Simulation summary

| crystal | symmetry | system | theory | remark | result |
|---|---|---|---|---|---|
| 4H-SiC | - | O(i)–Ga(Si) pair, 4H polytype, charge 0, spin 1/2, on the quasi-cubic site of Si, about Cs symmetry, nucleus: Si with 4 C at 1.86 to 1.89 Å, 4.46 Å from the atom with the most spin, mean of 2 alike | HSE06 | - | net spin within the atom's Voronoi cell 0.008 electrons; atomic s spin population ρs (PAW sphere) 0.001 electrons; atomic p spin population ρp (PAW sphere) 0.004 electrons; atomic d spin population ρd (PAW sphere) 0.001 electrons |
| ZrSiO4 | I41/amd | Al on Si's site next to interstitial H, charge -1, spin 1/2, about C1 symmetry, nucleus: Si with 4 O at 1.62 to 1.63 Å, 2.98 Å from the atom with the most spin | HSE06 | this charge is never the stable one | net spin within the atom's Voronoi cell 0.000 electrons |
| wurtzite GaN | P63mc | Au on Ga's site, charge 0, spin 1, about Cs symmetry, nucleus: Ga with 4 N at 1.93 to 1.95 Å, 3.32 Å from the atom with the most spin, mean of 2 alike | r2SCAN on HSE06 geometries | the ground state is unsure | net spin within the atom's Voronoi cell -0.001 electrons |
| monoclinic ZrO2 | - | Ti(Zr)–Hf(Zr) pair, charge -2, spin 1, about C1 symmetry, nucleus: Ti with 7 O at 2.15 to 2.34 Å, part of the defect and with the most spin | r2SCAN on HSE06 geometries | - | net spin within the atom's Voronoi cell 1.462 electrons |